According to Meep, on r2SCAN+rVV10 with the gap of HSE06, CaScSbTe (P6₃mc) has a wire-grid PER at 365 nm of 26.4 dB and a wire-grid transmission for the passed polarisation at 365 nm of 66 %.